Simulation summary

With LAK on r2SCAN geometries, we obtain for an O atom (bonded to 2 In and 2 Zn; 3.24 Å from the defect) at an O vacancy (charge +2; the missing O was bonded to 1 In and 3 Zn; nearest metals Zn at 2.0 Å, In at 2.2 Å, Zn at 2.4 Å, Zn at 2.7 Å and Zn at 3.3 Å) in amorphous InGaZnO₄ (a-InGaZnO₄) (remark: such values missed their lab check; a learned potential made the glass; includes a lasting rearrangement of the glass) a quadrupole coupling C_Q of ¹⁷O of 2.40 MHz.